Computed values

According to PBE+D3(BJ), Nb on the Mo site (site 1 of 3) in ordered MoS<sub>1.5</sub>Se<sub>0.5</sub> (P-6m2, no. 187) (1 out of 12) (remark: doubtful) has a total spin magnetic moment of the cell of 0.188 Bohr magnetons and a maximum local spin moment of 0.040 Bohr magnetons.
According to DFT (r2SCAN), V substituting for W in MoWO6 (P4mm) (1 in 4) (remark: doubtful) has a total spin magnetic moment of the cell of 0.111 Bohr magnetons and a maximum local spin moment of 0.013 Bohr magnetons.
At the RPBE level, N substituting for O (site 3 of 6) in HfWO5 (Pmm2) (5% N) (remark: doubtful: the cell isn't fully relaxed) shows a total spin magnetic moment of the cell of 0.031 Bohr magnetons and a maximum local spin moment of 0.013 Bohr magnetons.
At the DFT (PBEsol) level, C substituting for N (site 1 of 2) in β-Ge3N4 (P63/m) (12.5% C) shows a total spin magnetic moment of the cell of 1 Bohr magnetons and a maximum local spin moment of 0.239 Bohr magnetons.
At the DFT (PBEsol) level, a neutral H interstitial in BaTiSi3O9 (P-6c2) (28-atom cell) shows a total spin magnetic moment of the cell of 1 Bohr magnetons and a maximum local spin moment of 0.404 Bohr magnetons.
According to DFT (PBEsol), a neutral Ga vacancy in CuGaI4 (I-4) (30-atom cell) has a total spin magnetic moment of the cell of 0.998 Bohr magnetons and a maximum local spin moment of 0.136 Bohr magnetons.
According to LAK, Ge on the Ga site in GaCrO<sub>3</sub> (R3c, no. 161) (doped with 25% germanium) has a total spin magnetic moment of the cell of 12.99 Bohr magnetons and a maximum local spin moment of 3.224 Bohr magnetons.
At the LDA (VWN) level, As on the S site (next to 3 Ti) in TiSnS<sub>4</sub> (P-3m1, no. 164) (doped with 6.25% arsenic) (remark: doubtful) shows a total spin magnetic moment of the cell of 0.003 Bohr magnetons and a maximum local spin moment of 0.001 Bohr magnetons.
According to DFT (PBE), Ge substituting for Ga (site 2 of 3) in Ga3Al5As8 (P3m1) (1 in 9) (remark: doubtful) has a total spin magnetic moment of the cell of 0.249 Bohr magnetons and a maximum local spin moment of 0.026 Bohr magnetons.
According to DFT (PBEsol), N substituting for O (4-fold site) in monoclinic ZrO2 (P21/c) (1 in 16) has a total spin magnetic moment of the cell of 1 Bohr magnetons and a maximum local spin moment of 0.618 Bohr magnetons.
At the DFT (r2SCAN) level, S on the F site in double perovskite YNaCs<sub>2</sub>F<sub>6</sub> (doped with 16.7% sulfur) shows a total spin magnetic moment of the cell of 1 Bohr magnetons and a maximum local spin moment of 0.551 Bohr magnetons.
According to DFT (LDA), a neutral Ge interstitial in hexagonal-diamond Ge (P6<sub>3</sub>/mmc, no. 194) (48-atom supercell) (remark: doubtful) has a total spin magnetic moment of the cell of 0.483 Bohr magnetons and a maximum local spin moment of 0.148 Bohr magnetons.
According to revPBE, In substituting for Sn (site 2 of 2) in HgZn2Sn3P6 (P-4m2) (1 in 6) (remark: doubtful) has a total spin magnetic moment of the cell of 0.407 Bohr magnetons and a maximum local spin moment of 0.032 Bohr magnetons.
According to rev-vdW-DF2, a neutral O vacancy (site 2 of 2) in NiSnO2Cl2 (Pmm2) (24-atom cell) has a total spin magnetic moment of the cell of 8 Bohr magnetons and a maximum local spin moment of 1.502 Bohr magnetons.
According to PW91, V substituting for Hf in Li2HfWO6 (R3) (1 in 4) (remark: doubtful) has a total spin magnetic moment of the cell of 1 Bohr magnetons.
At the WC level, In on the Zr site in ZrBaO<sub>3</sub> (Cmmm, no. 65) (biaxial ε<sub>∥</sub> = +0.8% on (110), 25% In) (remark: doubtful: the moment doesn't fit the electron count, so bands are partly filled on this k-mesh) shows a total spin magnetic moment of the cell of 0.756 Bohr magnetons and a maximum local spin moment of 0.070 Bohr magnetons.
According to PBE+D3(BJ), a neutral N interstitial in Al<sub>6</sub>P<sub>5</sub>N (P31m, no. 157) (36-atom supercell) has a total spin magnetic moment of the cell of 1 Bohr magnetons and a maximum local spin moment of 0.106 Bohr magnetons.
According to DFT (PBEsol), Hg on the Cu site in cuprite Cu<sub>2</sub>O (1 out of 16) (remark: doubtful) has a total spin magnetic moment of the cell of 0.160 Bohr magnetons and a maximum local spin moment of 0.024 Bohr magnetons.
According to DFT (PBEsol), Sb on the Zn site (site 1 of 3) in ordered ZnSe<sub>0.8</sub>Te<sub>0.2</sub> (I-4m2, no. 119) (doped with 20% antimony) (remark: doubtful) has a total spin magnetic moment of the cell of 0.370 Bohr magnetons and a maximum local spin moment of 0.072 Bohr magnetons.
According to r2SCAN+D3(BJ), La substituting for Ba in BaSrHfTiO6 (F-43m) (1 in 4) (remark: doubtful) has a total spin magnetic moment of the cell of 0.001 Bohr magnetons and a maximum local spin moment of 0.000 Bohr magnetons.
According to DFT (PBEsol), Ag on the Zn site (site 2 of 3) in 6H-ZnS (1 out of 18) (remark: doubtful) has a total spin magnetic moment of the cell of 0.084 Bohr magnetons and a maximum local spin moment of 0.014 Bohr magnetons.
At the DFT (PBEsol) level, neutral Al on the As site in ordered AlAs<sub>0.5</sub>Sb<sub>0.5</sub> (P3m1, no. 156) (36-atom supercell) (remark: doubtful: the moment doesn't fit the electron count, so bands are partly filled on this k-mesh) shows a total spin magnetic moment of the cell of 1.069 Bohr magnetons and a maximum local spin moment of 0.068 Bohr magnetons.
According to DFT (PBEsol), Pb on the Ga site in GaIn<sub>2</sub>ScO<sub>6</sub> (R3, no. 146) (1 out of 4) (remark: doubtful) has a total spin magnetic moment of the cell of 0.482 Bohr magnetons and a maximum local spin moment of 0.114 Bohr magnetons.
At the DFT (PBEsol) level, a neutral N vacancy (site 3 of 4) in Ge<sub>2</sub>SiN<sub>4</sub> (Cc, no. 9) (28-atom supercell) (remark: doubtful) shows a total spin magnetic moment of the cell of 1 Bohr magnetons.